{"formula": "the reaction cyclo[C(CH(CH3)2)CHCHC(CH2)CHCH]* → cyclo[C(C(CH3)2)CHCHC(CH2)CHCH]* + H* on Ru(0001)", "xc": "rev-vdW-DF2", "remark": "not checked against measurements", "ΔE of reaction with adsorbates at infinite separation [eV]": -0.25}